Computed values

Q: What does r2SCAN+rVV10 give for MgCd3S4 (P-43m)?
A: The formation energy from the elements is -1.0 eV per atom.

Q: What does r2SCAN+rVV10 give for Se4TeZn5 (I-4m2)?
A: The formation energy from the elements is -0.8 eV per atom.